Calculated properties

| formula | symmetry | functional | energy relative to the P4/mbm phase [meV atom⁻¹] |
|---|---|---|---|
| tetragonal SrTiO3 | I4/mcm | rSCAN | -0.47 |